First-principles data

layered hexagonal MgMoN2
functional: r2SCAN+D3(BJ)
lowest zone-center optical phonon frequency (negative if imaginary): 126.7 1/cm
mean clamped-ion dielectric constant: 11.09
orientationally averaged refractive index in the long-wavelength limit: 3.330